Computed values

When the reaction Ti-O + NH3 → Ti-NH2 + H-O of one molecule with one Ti-O bond in glassy TiSi2O6 (product structure, from one representative bond of length 1.93 Å between the attacked Ti (bound to 5 O) and the departing O (bound to 3 Ti, at 92° and 128° to the bond)) is calculated with r²SCAN+rVV10 (remark: a learned potential made the glass; other bonds change too), the Bader charge of the attacked Ti is 2.25 e, the Bader charge of the leaving O is -1.23 e, the Bader charge of the molecule's N is -1.43 e and the Bader charge of the transferred H is 0.63 e.